Calculated properties

Within PET-OMat-S (machine-learned potential), PdNi<sub>2</sub> (space group I4/mmm, #139) is found to have a shear modulus (Hill average) of 72.43 GPa, a Young's modulus (Hill average) of 192.5 GPa, an elastic constant C11 of 289.0 GPa, an elastic constant C12 of 116.4 GPa, an elastic constant C13 of 162.6 GPa and an elastic constant C33 of 223.5 GPa.
Within r²SCAN, SiGe (space group Imm2, #44) is found to have a shear modulus (Hill average) of 63.30 GPa, a Young's modulus (Hill average) of 152.6 GPa, a Poisson's ratio (Hill average) of 0.205, a Vickers hardness (empirical estimate) of 9.558 GPa and a longitudinal speed of sound in a polycrystal of 6.609 km/s.
Within SevenNet-0+D3(BJ) (machine-learned potential), Li<sub>3</sub>SrAlTe<sub>4</sub> (space group P-43m, #215) is found to have a shear modulus (Hill average) of 10.25 GPa, a Young's modulus (Hill average) of 27.22 GPa, an elastic constant C11 of 44.22 GPa, an elastic constant C12 of 17.59 GPa, an elastic constant C44 of 8.59 GPa and a Poisson's ratio (Hill average) of 0.329.
Within SevenNet-l3i5 (machine-learned potential), LaRu3GeSi (space group P63/mmc) is found to have a shear modulus (Hill average) of 53.26 GPa, a Young's modulus (Hill average) of 145.7 GPa, a Poisson's ratio (Hill average) of 0.367, a longitudinal speed of sound in a polycrystal of 5.436 km/s, a transverse speed of sound in a polycrystal of 2.488 km/s and an elastic Debye temperature of 321.8 K.
Within SevenNet-l3i5 (machine-learned potential), InGa<sub>2</sub>AlO<sub>6</sub> (space group Cm, #8) is found to have a shear modulus (Hill average) of 43.19 GPa, a Young's modulus (Hill average) of 117.4 GPa, a Poisson's ratio (Hill average) of 0.359, a longitudinal speed of sound in a polycrystal of 6.030 km/s, a transverse speed of sound in a polycrystal of 2.825 km/s and an elastic Debye temperature of 418.5 K.
Within PET-OMat-S (machine-learned potential), In<sub>4</sub>AlSb<sub>4</sub>As (space group Imm2, #44) is found to have a shear modulus (Hill average) of 20.78 GPa, a Young's modulus (Hill average) of 53.32 GPa, a Poisson's ratio (Hill average) of 0.283, a Vickers hardness (empirical estimate) of 3.138 GPa, a longitudinal speed of sound in a polycrystal of 3.648 km/s and a transverse speed of sound in a polycrystal of 2.008 km/s.
Within EAM (force field), Pt<sub>2</sub>Cu<sub>3</sub> (space group I4/mmm, #139) is found to have a shear modulus (Hill average) of 51.59 GPa, a Young's modulus (Hill average) of 139.1 GPa, an elastic constant C11 of 216.5 GPa, an elastic constant C12 of 101.2 GPa, an elastic constant C13 of 136.8 GPa and an elastic constant C33 of 186.7 GPa.
AgCu<sub>2</sub>N (space group P4/mmm, #123) was studied in GGA-PBEsol, where its shear modulus (Hill average) equals 34.89 GPa, its Young's modulus (Hill average) equals 95.04 GPa, its elastic constant C11 equals 267.5 GPa, its elastic constant C12 equals 64.64 GPa, its elastic constant C13 equals 45.71 GPa and its elastic constant C33 equals 200.3 GPa.
CsRbPdIBr5 (space group No. 44) was studied in SevenNet-0 (machine-learned potential), where its shear modulus (Hill average) equals 2.53 GPa, its Young's modulus (Hill average) equals 6.97 GPa, its Poisson's ratio (Hill average) equals 0.376, its longitudinal speed of sound in a polycrystal equals 1.732 km/s, its transverse speed of sound in a polycrystal equals 0.771 km/s and its elastic Debye temperature equals 77.83 K.
Within PET-OMAD-S (machine-learned potential), Cs<sub>2</sub>SiBrI<sub>5</sub> (space group I4mm, #107) is found to have a shear modulus (Hill average) of 6.09 GPa, a Young's modulus (Hill average) of 15.31 GPa, an elastic constant C11 of 20.38 GPa, an elastic constant C12 of 3.42 GPa, an elastic constant C13 of 7.67 GPa and an elastic constant C33 of 16.24 GPa.
In the lab, HgS (F-43m) shows a C11 of 81.3 GPa (β, 300 K), a C12 of 62.2 GPa (cubic) and a C44 of 26.4 GPa (cubic). β-HgS (space group F-43m, #216) was studied in LDA, where its shear modulus (Hill average) equals 15.89 GPa, its Young's modulus (Hill average) equals 44.06 GPa, its elastic constant C11 equals 75.93 GPa, its elastic constant C12 equals 59.49 GPa, its elastic constant C44 equals 24.64 GPa and its Poisson's ratio (Hill average) equals 0.387.
Within r²SCAN, MgCdZnO<sub>3</sub> (space group P3m1, #156) is found to have a shear modulus (Hill average) of 33.20 GPa, a Young's modulus (Hill average) of 91.27 GPa, an elastic constant C11 of 173.5 GPa, an elastic constant C12 of 89.99 GPa and an elastic constant C13 of 85.36 GPa.
Within PET-OMat-S (machine-learned potential), Mg2Co3Ni3C2 (space group P4mm) is found to have a shear modulus (Hill average) of 83.14 GPa, a Young's modulus (Hill average) of 216.3 GPa, an energy relative to the Pmmm order of 4.327 meV/atom, a Poisson's ratio (Hill average) of 0.301, a longitudinal speed of sound in a polycrystal of 6.703 km/s and a transverse speed of sound in a polycrystal of 3.575 km/s.
GeZn<sub>6</sub>O<sub>7</sub> (space group C2/m, #12) was studied in MACE-MPA-0 (machine-learned potential), where its shear modulus (Hill average) equals 52.37 GPa, its Young's modulus (Hill average) equals 140.5 GPa, its Poisson's ratio (Hill average) equals 0.341, its longitudinal speed of sound in a polycrystal equals 5.821 km/s, its transverse speed of sound in a polycrystal equals 2.858 km/s and its elastic Debye temperature equals 434.0 K.
Within GGA-PBEsol, In<sub>6</sub>PAs<sub>2</sub>Sb<sub>3</sub> (space group Pm, #6) is found to have a shear modulus (Hill average) of 22.79 GPa and a Young's modulus (Hill average) of 59.25 GPa.
Within MEAM (force field), MnFeCo6 (space group P4/mmm) is found to have a shear modulus (Hill average) of 77.50 GPa and a Young's modulus (Hill average) of 205.9 GPa.
Within MACE-MPA-0 (machine-learned potential), TiOsAs (space group P31m, #157) is found to have a shear modulus (Hill average) of 77.34 GPa, a Young's modulus (Hill average) of 206.4 GPa, a Poisson's ratio (Hill average) of 0.335, a longitudinal speed of sound in a polycrystal of 5.246 km/s, a transverse speed of sound in a polycrystal of 2.615 km/s and an elastic Debye temperature of 351.7 K.
GaAl6P7 (space group R3m) was studied in GFN1-xTB (tight binding), where its shear modulus (Hill average) equals 37.96 GPa, its Young's modulus (Hill average) equals 96.08 GPa, its elastic constant C11 equals 126.0 GPa, its elastic constant C12 equals 43.35 GPa, its elastic constant C13 equals 35.34 GPa and its elastic constant C33 equals 134.8 GPa.
Within r²SCAN, CdHgSeTe (space group P3m1, #156) is found to have a shear modulus (Hill average) of 12.69 GPa, a Young's modulus (Hill average) of 34.76 GPa, an elastic constant C11 of 63.71 GPa, an elastic constant C12 of 39.56 GPa, an elastic constant C13 of 30.13 GPa and an elastic constant C33 of 71.02 GPa.
Within EAM (force field), FePtCo<sub>6</sub> (space group P4/mmm, #123) is found to have a shear modulus (Hill average) of 50.17 GPa, a Young's modulus (Hill average) of 137.4 GPa, an elastic constant C11 of 217.1 GPa, an elastic constant C12 of 150.7 GPa, an elastic constant C13 of 165.4 GPa and an elastic constant C33 of 184.9 GPa.
ZrSn4S8Se2 (space group P3m1) was studied in PET-MAD-S 1.6+D3(BJ) (machine-learned potential), where its shear modulus (Hill average) equals 22.50 GPa, its Young's modulus (Hill average) equals 56.66 GPa, its elastic constant C11 equals 126.6 GPa, its elastic constant C12 equals 39.85 GPa, its elastic constant C13 equals 12.83 GPa and its elastic constant C33 equals 38.31 GPa.
Within PET-OMat-S (machine-learned potential), Zn<sub>8</sub>SnSiGe<sub>2</sub> (space group I4/mmm, #139) is found to have a shear modulus (Hill average) of 8.57 GPa, a Young's modulus (Hill average) of 24.42 GPa, an elastic constant C11 of 63.60 GPa, an elastic constant C12 of 49.90 GPa, an elastic constant C13 of 50.24 GPa and an elastic constant C33 of 61.21 GPa.
Within PET-OMat-S (machine-learned potential), Ti2VCN2 (space group P-3m1) is found to have a shear modulus (Hill average) of 178.9 GPa, a Young's modulus (Hill average) of 439.9 GPa, an elastic constant C11 of 504.3 GPa, an elastic constant C12 of 149.3 GPa, an elastic constant C13 of 162.6 GPa and an elastic constant C33 of 483.9 GPa.
Within GGA-PBEsol, Mg3ZnO4 (space group Pm-3m) is found to have a shear modulus (Hill average) of 110.1 GPa, a Young's modulus (Hill average) of 270.5 GPa, an elastic constant C11 of 283.8 GPa, an elastic constant C12 of 106.7 GPa and an elastic constant C44 of 127.4 GPa.